Computed values

GaSb in F-43m, recoiling Ga atom, bonded to 4 Sb, 144-atom cell at 0 K, kicked along [1 1 0.17], 28° from pointing at a bonded neighbour, on a line that passes 0.5 Å from the Ga atom 4.3 Å ahead, one trajectory after a recoil of 11.9 eV
functional: PBEsol on r²SCAN geometries
remark: not checked against measurements
E_stored (relaxed defect configuration): 3.87 eV

cubic AlSb in F-43m, cubic, Sb recoil, E_PKA = 14.3 eV, one run, T = 0 K, 144 atoms, CN = 4 (Al), initial velocity along [1 0.08 0.09], 55° off the PKA→bonded neighbor vector, impact parameter b = 1.6 Å to Al 4.9 Å ahead
functional: r2SCAN
remark: not checked against measurements
E_stored (relaxed defect configuration): 7.29 eV

ordered In0.5Ga0.5As, As recoil, CuAu-ordered ZB, first shell 2 Ga and 2 In, 144 atoms per supercell, 0 K, recoil direction roughly 3° from [111], 70° off the closest bond, b = 2.2 Å from the As atom 3.3 Å downstream, single run, ER = 9.95 eV
functional: HSE06 on r²SCAN geometries
remark: not checked against measurements
E_stored (relaxed defect configuration): 5.63 eV

WSe2, W recoil, 2H polytype, bonded to 6 Se, 150-atom cell at 0 K, r2SCAN+rVV10 lattice, recoil about 3° off [-1010] and 38° from a bonded neighbour, impact parameter 1.6 Å to the W atom 2.9 Å ahead, single trajectory at 42.8 eV recoil energy
functional: r2SCAN
remark: not checked against measurements
E_stored (relaxed defect configuration): 9.27 eV

InGaZnO4, O recoil, layered, Ga/Zn-ordered, axes b < a < c, PKA bonded to 1 Ga and 3 In, 182-atom supercell, 0 K, recoil along [-1 0.49 -0.37], 60° from the closest bond direction, impact parameter 0.8 Å to the Zn atom 3.7 Å ahead
functional: r²SCAN molecular dynamics
remark: not checked against measurements; may depend on the k-points and the cell's size
E_stored (relaxed defects, E_PKA = 20.6 eV): 5.99 eV

cubic InP in F-43m, cubic, In recoil, E_PKA = 17.2 eV, one run, T = 0 K, 144 atoms, CN = 4 (P), initial velocity along [-1 -0.72 0.65], 11° off the PKA→bonded neighbor vector, impact parameter b = 0.5 Å to P 2.5 Å ahead
functional: PBEsol on r²SCAN geometries
remark: not checked against measurements
E_stored (relaxed defect configuration): 5.36 eV